Compound & Symmetry & Functional & Free-carrier plasma energy [eV] \\
\hline
CdRhSr$_{2}$ & Fm$\bar{3}$m, cubic & r2SCAN, from the optical spectrum & 4.92 \\
Ba$_{4}$O$_{3}$ & R$\bar{3}$m, rhombohedral & r2SCAN, from the optical spectrum & 2.39 \\
Hf$_{3}$ScS$_{6}$ & C2/m, monoclinic & r2SCAN+rVV10, from the optical spectrum & 4.36 \\
Sn$_{2}$S$_{3}$ & R$\bar{3}$m, rhombohedral & r2SCAN+rVV10, from the optical spectrum & 2.53 \\
BiInNa & P4/nmm, tetragonal & r2SCAN+rVV10, from the optical spectrum & 4.34 \\
Y$_{2}$Te$_{7}$ & Cmcm, orthorhombic & r2SCAN, from the optical spectrum & 6.00 \\
Al$_{3}$Ca & R$\bar{3}$m, rhombohedral & r2SCAN, from the optical spectrum & 4.33 \\
Ta$_{2}$Ca$_{3}$N$_{4}$ & P$\bar{3}$m1, trigonal & r2SCAN, from the optical spectrum & 4.62 \\
Bi$_{4}$Y$_{2}$Nd$_{4}$Sr$_{2}$O$_{6}$Te & I4mm, tetragonal & r2SCAN, from the optical spectrum & 4.38 \\
Al$_{2}$GaPt$_{2}$Ge & Pnma, orthorhombic & r2SCAN, from the optical spectrum & 6.15 \\
Y$_{3}$N$_{2}$F$_{2}$ & R$\bar{3}$m, rhombohedral & r2SCAN+D4, from the optical spectrum & 3.72 \\
LaCaSiI$_{3}$ & P$\bar{3}$m1, trigonal & r2SCAN, from the optical spectrum & 2.21 \\